DFT results

According to HSE, In2GaPAs2 in Pm has a theoretical band gap of 0.87 eV. According to GGA-PBEsol, CaRh₂GaSi (100) in P4/nmm (film thickness 8.2 Å) has a work function of 4.01 eV. At the r²SCAN level, a neutral Ti vacancy (13-fold site) in Ti6PtGe2 in P-62m (27-atom cell) shows a mean outward shift of the defect site's first shell of neighbours of -0.022 Å and a largest shift of a host atom of 0.147 Å. At the HSE level, Ta₂MoGe₂Si₄ (001) in C2 (film thickness 6.6 Å) shows a density of states within about 0.2 eV of the Fermi level of 0.593 states/eV per atom.